Calculated properties

- Sc2CaO4 (Cmcm, #63): HSE06 calculated band gap 4.5 eV
- Pb2OF2 (P42/nmc): HSE06 calculated band gap 4.0 eV
- RhIr2Fe (100) surface (I4/mmm, #139), 7.6 Å thick layer: HSE06 calculated band gap 0.0 eV
- B2PSb (11-20) surface (R3m, #160), 3.5 Å thick layer: sX-LDA calculated band gap 1.7 eV